Simulation summary

Calculations on V3NbAl2N2 (P3m1) (-3% biaxial strain parallel to (11-20)) with r2SCAN meta-GGA yield an εzz (z normal to the (11-20) plane) of 2.395 %.

With RPA@r²SCAN, we obtain for Rh7Ag (Fm-3m) a formation energy of 0.2 eV per atom.

With HSE06 hybrid DFT, we obtain for Mg2STe (Cm) a calculated density of 3.116 g/cm3, an avg. NN distance rNN of 2.539 Å, a length of lattice vector a of 7.390 Å, a b-axis length of 4.267 Å, a unit-cell edge length c of 7.458 Å and a lattice angle β of the conventional cell of 109.3 °.

Calculations on Na2InAlS4 (I-4) (in the Na2InAlSe4 lattice) with HSE06 hybrid DFT yield a computed Eg of 3.4 eV.